W3Te2Se4 in P3m1 | r²SCAN with spin-orbit coupling | electronic band gap E$_{g}$ at the r²SCAN+SOC level: 0.27 eV
BiInF8 in C2/m | r²SCAN with spin-orbit coupling | electronic band gap E$_{g}$ at the r²SCAN+SOC level: 3.61 eV